Simulation summary

Crystal  Case  Method  Mean density of states in a window of roughly ±0.2 eV centred on E_F [states/eV per atom]
HfAg  (001)-oriented slab, ca. 13 Å thick  PBEsol  0.920